an O vacancy in amorphous In-Zn oxide (In:Zn = 1:3), 153-atom sample no. 5 by DD-PBE0 + transition-state theory with r²SCAN prefactors (remark: a learned potential made the glass; not checked against measurements) => log10 of the defect's diffusivity in cm²/s (at 100 °C, Fermi level at the conduction band minimum, with trapping at charge 0) -21.8, log10 of the defect's diffusivity in cm²/s (at 200 °C, Fermi level at the conduction band minimum, with trapping at charge 0) -16.8, log10 of the defect's diffusivity in cm²/s (at 300 °C, Fermi level at the conduction band minimum, with trapping at charge 0) -13.6, log10 of the defect's diffusivity in cm²/s (at 400 °C, Fermi level at the conduction band minimum, with trapping at charge 0) -11.3
rutile SnO2 (P42/mnm), N on O's site next to a vacancy of O, charge +2, spin 1/2, about C2v symmetry, nucleus: N with 3 Sn at 2.07 to 2.25 Å, part of the defect and with the most spin by r²SCAN on HSE06 geometries (remark: in a test radical the isotropic part was over 25% off the all-electron value) => isotropic ¹⁴N hyperfine coupling a 61.4 MHz, axial ¹⁴N hyperfine coupling b (A∥ = a + 2b) 41.9 MHz